Simulation summary

r2SCAN+rVV10 predicts that AlSn2Se5F in P21/c has a crystallographic density Dx of 5.33 g/cc, a decomposition energy (negative if stable) of 51 meV atom⁻¹ and a cohesive energy of the solid of 3.79 eV/atom.

r²SCAN gives Hf1 Mg3 O5 in Pmma, no. 51 a volume of 10.9 Å³ per atom.